Simulation summary

Formula  System  Functional  Remark  Result
hydroxylated m-HfO2(-111) (2.3 terminal OH/nm², 2.3 bridging OH/nm²)  reaction HfCp(NMe2)3 → Hf(C5H5)(NMe2)2* + NMe2* (HfCp(NMe2)3 = (cyclopentadienyl)tris(dimethylamido)hafnium), at a gas pressure of 10 Pa, in a 1.31 nm² simulation cell  transition-state theory on ωB97M-V//r²SCAN+rVV10  r2SCAN+rVV10 missed its lab check on sticking probabilities; the product can fall back, so it assumes a further step that takes 1 s; with estimated vibrations  log10 of the net rate per site in s⁻¹, ignoring competing reactions (150 °C) 4.1; log10 of the net rate per site in s⁻¹, ignoring competing reactions (250 °C) 3.9; log10 of the net rate per site in s⁻¹, ignoring competing reactions (350 °C) 1.3; log10 of the net rate per site in s⁻¹, ignoring competing reactions (450 °C) -1.4
bare Cu(111)  reaction Ru(tmm)(CO)3 → Ru(tmm)(CO)2* + CO* (Ru(tmm)(CO)3 = tricarbonyl(trimethylenemethane)ruthenium) at a full inhibitor layer of butanoic acid (bound by nPrCOOH → C4H7O2* + ½ H2; 6.1 per nm²), 1.48 nm² cell, gas at 10 Pa  transition-state theory on optB88-vdW//r²SCAN+rVV10  not checked against measurements; a higher saddle may lie on the way; a product has no bond to the surface, and might desorb; a surface atom is drawn up, over an unknown barrier; an unconfirmed saddle; the inhibitors move aside, over an unknown barrier; the product can fall back, so it assumes a further step that takes 1 s; with estimated vibrations  log10 of the net rate per site in s⁻¹, ignoring competing reactions (150 °C) -37.4; log10 of the net rate per site in s⁻¹, ignoring competing reactions (250 °C) -32.8; log10 of the net rate per site in s⁻¹, ignoring competing reactions (350 °C) -29.6
clean Ru(0001) surface  reaction Ru(acac)2(CO)2 → Ru(acac)2(CO)* + CO* (Ru(acac)2(CO)2 = bis(acetylacetonato)dicarbonylruthenium) at a full inhibitor layer of acetic acid (bound by AcOH → C2H3O2* + ½ H2; 7.6 per nm²), less one molecule per cell,, at a gas pressure of 10 Pa, in a 1.57 nm² simulation cell  transition-state theory on r²SCAN+rVV10  not checked against measurements; a higher saddle may lie on the way; from a constrained structure, not a true saddle; the inhibitors move aside, over an unknown barrier; the product can fall back, so it assumes a further step that takes 1 s; the top may be a constrained point on the way into the layer; with estimated vibrations  log10 of the net rate per site in s⁻¹, ignoring competing reactions (150 °C) -23.2; log10 of the net rate per site in s⁻¹, ignoring competing reactions (250 °C) -21.8; log10 of the net rate per site in s⁻¹, ignoring competing reactions (350 °C) -20.8
clean W(110) surface  reaction WF6 → WF5* + F* at a full inhibitor layer of bis(dimethylamino)dimethylsilane (bound by SiMe2(NMe2)2 → SiC4H12N* + C2H6N*; 1.3 per nm²), less one molecule per cell,, at a gas pressure of 10 Pa, in a 1.48 nm² simulation cell  transition-state theory on optB88-vdW//r²SCAN+rVV10  not checked against measurements; other bonds change too; with estimated vibrations  log10 of the net rate per site in s⁻¹, ignoring competing reactions (250 °C) 4.1; log10 of the net rate per site in s⁻¹, ignoring competing reactions (400 °C) 4.1; log10 of the net rate per site in s⁻¹, ignoring competing reactions (550 °C) 4.0
amorphous SiO2 with 4.1 OH per nm²  reaction O-[C3H9Si]* + Cu(hfac)2 → O-Cu(hfac)* + [C3H9Si]hfac (Cu(hfac)2 = bis(hexafluoroacetylacetonato)copper) at a full inhibitor layer of (dimethylamino)trimethylsilane (bound by SiMe3(NMe2) + H* → SiC3H9* + C2H7N; 2.8 per nm²), less one molecule per cell,, 1.45 nm² cell, gas at 10 Pa  transition-state theory on r²SCAN+rVV10  not checked against measurements; from a constrained structure, not a true saddle; one patch of a glass that a learned potential made; the slab has a lower form; with estimated vibrations  log10 of the net rate per site in s⁻¹, ignoring competing reactions (150 °C) -15.5; log10 of the net rate per site in s⁻¹, ignoring competing reactions (250 °C) -13.0; log10 of the net rate per site in s⁻¹, ignoring competing reactions (350 °C) -11.3
pristine (100) surface of TiN  reaction Ru(cymene)(chd) → Ru(chd)* + cymene* (Ru(cymene)(chd) = (1,3-cyclohexadiene)(p-cymene)ruthenium) at a full inhibitor layer of acetylacetone (enol) (bound by Hacac → C5H7O2* + ½ H2; 3.4 per nm²), less one molecule per cell,, at a gas pressure of 10 Pa, in a 1.78 nm² simulation cell  transition-state theory on optB88-vdW//r²SCAN+rVV10  not checked against measurements; from a constrained structure, not a true saddle; its electronic state is in doubt; the final products' energy is unknown; with estimated vibrations  log10 of the net rate per site in s⁻¹, ignoring competing reactions (150 °C) -54.8; log10 of the net rate per site in s⁻¹, ignoring competing reactions (250 °C) -44.8; log10 of the net rate per site in s⁻¹, ignoring competing reactions (350 °C) -38.0